Calculated properties

r²SCAN run on BaO₆SnTe (space group P3̄1c) finished: Ba 5p electron count per atom (filled states) = 5.9, mean energy of the filled barium 5p states measured from the valence band edge = -9.73 eV, Sn 5s electron count per atom (filled states) = 0.7, mean energy of the filled tin 5s states measured from the valence band edge = -5.82 eV, Sn 5p electron count per atom (filled states) = 0.9, mean energy of the filled tin 5p states measured from the valence band edge = -3.31 eV
r²SCAN run on YCuZn2 (space group Cmcm) finished: Y 4d electron count per atom (filled states) = 2.7, band center ε_4d − E_F of occupied Y states = -2.30 eV, Cu 3d electron count per atom (filled states) = 9.7, band center ε_3d − E_F of occupied Cu states = -3.42 eV, Zn 3d electron count per atom (filled states) = 10, band center ε_3d − E_F of occupied Zn states = -7.38 eV
r²SCAN run on LaNiGaN (space group P4/nmm) finished: N(E_F) = 0.34 per eV per atom
r²SCAN run on Al₂MnSi (space group P6₃/mmc) finished: elastic constant C11 = 257 GPa, elastic constant C12 = 119 GPa, elastic constant C13 = 45.7 GPa, elastic constant C33 = 259 GPa, elastic constant C44 = 88.4 GPa
r²SCAN run on Y2W3Si4 (space group P21/c) finished: mean Bader basin volume V_Bader of Y = 14.0 Å³, mean Bader basin volume V_Bader of W = 17.8 Å³, mean Bader basin volume V_Bader of Si = 17.2 Å³
r²SCAN run on MnPtZr₂ (space group P4/mmm) finished: shortest Zr–Pt distance = 2.89 Å, shortest Zr–Mn distance = 2.90 Å
r²SCAN run on SrRh2Sb2 (space group I4/mmm) finished: plasma frequency ω_p = 3.95 eV, root mean square (RMS) electron velocity on the Fermi surface = 4.68 ×10⁵ m/s, product of resistivity and mean free path = 16.8 ×10⁻¹⁶ Ω m², ω_p,min = 3.68 eV, largest intraband plasma frequency = 4.43 eV, resistivity × MFP along the best axis = 15.8 ×10⁻¹⁶ Ω m²
r2SCAN+rVV10 run on C₂₂H₃₂N₄O₄ (space group P1̄) finished: V/N = 8.4 Å³ per atom